DFT results

Compound & Symmetry & experiment & Method & ΔEf [eV atom⁻¹] \\
\hline
ZrVFe & Amm2 & - & r2SCAN & -0.10 \\
CaZr(BO3)2 & No. 148 & - & r2SCAN & -3.17 \\
LaNiPt3B & No. 191 & - & r2SCAN & -0.76 \\
Fe32O35 & No. 1 & - & r2SCAN+U & -1.46 \\
Co3Ga2B2 & No. 65 & - & r2SCAN & -0.12 \\
Co3(AsO4)2 & P21/c & Co3(AsO4)2 (phase not stated): formation enthalpy = -1864.3 kJ/mol (298.15 K) & r2SCAN+U & -1.44 \\
Ca3ScAl8 & No. 160 & - & r2SCAN & -0.38 \\
BaPd2In & Pnma & - & LDA & -0.60 \\
Tb2NiB10 & No. 55 & - & r2SCAN & -0.59 \\
ZnGa2GeAs4 & No. 121 & - & r2SCAN & -0.34 \\
IrOs3Te8 & No. 148 & - & r2SCAN+rVV10 & -0.19 \\
Li2SnGeS4 & I-42m & - & r2SCAN & -0.86 \\